DFT results

| formula | theory | remark | Allen-Feldman thermal conductivity at 300 K [W/(m K)] | thermal diffusivity at 300 K [mm²/s] |
|---|---|---|---|---|
| amorphous (HfO2)0.46(ZrO2)0.29(BaO)0.25 | r2SCAN+rVV10 | a learned potential made the glass; this method failed its lab check; its conductivities tend to be low | 0.653 | 0.301 |
| amorphous (CaO)0.494(Al2O3)0.235(SiO2)0.272 | r2SCAN+rVV10 | a learned potential made the glass; this method failed its lab check; its conductivities tend to be low | 0.952 | 0.443 |
| amorphous ZrO2–GeO2–TeO2 (67 mol% ZrO2, 5 mol% GeO2, 28 mol% TeO2) | r2SCAN+rVV10 | a learned potential made the glass; this method failed its lab check; its conductivities tend to be low | 0.799 | 0.347 |
| amorphous Si0.66Zr0.19La0.15O1.15N0.52 | r2SCAN+rVV10 | a learned potential made the glass; this method failed its lab check; its conductivities tend to be low | 0.787 | 0.387 |
| amorphous Te75Sb25 | r2SCAN+rVV10 | a learned potential made the glass; this method failed its lab check; its conductivities tend to be low | 0.165 | 0.144 |
| amorphous B46Si40C14 (ρ = 2.492 g/cm³) | r2SCAN+rVV10 | a learned potential made the glass; this method failed its lab check; its conductivities tend to be low | 0.913 | 0.418 |
| amorphous Ge25Se8S67 (at.%) | r2SCAN+rVV10 | a learned potential made the glass; this method failed its lab check; its conductivities tend to be low | 0.166 | 0.130 |
| amorphous Hf0.5La0.39Al0.11O1.43N0.21 | r2SCAN+rVV10 | a learned potential made the glass; this method failed its lab check; its conductivities tend to be low | 0.753 | 0.330 |
| amorphous Hf71Al29 oxynitride with 49% N | r2SCAN+rVV10 | a learned potential made the glass; this method failed its lab check; its conductivities tend to be low | 0.778 | 0.319 |
| amorphous C40Si31H29 (ρ = 1.736 g/cm³) | r2SCAN+rVV10 | a learned potential made the glass; this method failed its lab check; its conductivities tend to be low | 0.579 | 0.384 |
| amorphous SiO1.17N0.55 | r2SCAN+rVV10 | a learned potential made the glass; this method failed its lab check; its conductivities tend to be low | 1.05 | 0.573 |
| amorphous HfO0.94N0.71 | r2SCAN+rVV10 | a learned potential made the glass; this method failed its lab check; its conductivities tend to be low | 0.820 | 0.334 |
| amorphous Si68H20N12 (ρ = 2.154 g/cm³) | r2SCAN+rVV10 | a learned potential made the glass; this method failed its lab check; its conductivities tend to be low | 0.609 | 0.358 |
| amorphous (SrO)0.5(ZrO2)0.5 | r2SCAN+rVV10 | a learned potential made the glass; this method failed its lab check; its conductivities tend to be low | 0.740 | 0.344 |
| amorphous B53P26Si21 oxide | r2SCAN+rVV10 | a learned potential made the glass; this method failed its lab check; its conductivities tend to be low | 0.724 | 0.410 |
| amorphous Ta2O5–BaO–GeO2 (61.3 mol% Ta2O5, 24.2 mol% BaO, 14.5 mol% GeO2) | r2SCAN+rVV10 | a learned potential made the glass; this method failed its lab check; its conductivities tend to be low | 0.600 | 0.284 |
| amorphous Ge36Sb31Te33 (at.%) | r2SCAN+rVV10 | a learned potential made the glass; this method failed its lab check; its conductivities tend to be low | 0.173 | 0.131 |
| amorphous (TiO2)0.743(Nb2O5)0.047(TeO2)0.209 | r2SCAN+rVV10 | a learned potential made the glass; this method failed its lab check; its conductivities tend to be low | 0.906 | 0.384 |
| amorphous Sn15Ge14Te71 (at.%) | r2SCAN+rVV10 | a learned potential made the glass; this method failed its lab check; its conductivities tend to be low | 0.145 | 0.124 |
| amorphous Si0.64Al0.36O0.69N0.75 | r2SCAN+rVV10 | a learned potential made the glass; this method failed its lab check; its conductivities tend to be low | 1.27 | 0.596 |
| amorphous Si18Te15Se39S28 (at.%) | r2SCAN+rVV10 | a learned potential made the glass; this method failed its lab check; its conductivities tend to be low | 0.135 | 0.110 |
| amorphous (SiO2)0.583(MgO)0.375(Al2O3)0.042 | r2SCAN+rVV10 | a learned potential made the glass; this method failed its lab check; its conductivities tend to be low | 1.01 | 0.485 |
| amorphous Zr46Zn30Hf14Ta10 oxide | r2SCAN+rVV10 | a learned potential made the glass; this method failed its lab check; its conductivities tend to be low | 0.915 | 0.354 |
| amorphous HfO2–ZrO2–TiO2 (60 mol% HfO2, 28 mol% ZrO2, 12 mol% TiO2) | r2SCAN+rVV10 | a learned potential made the glass; this method failed its lab check; its conductivities tend to be low | 0.901 | 0.351 |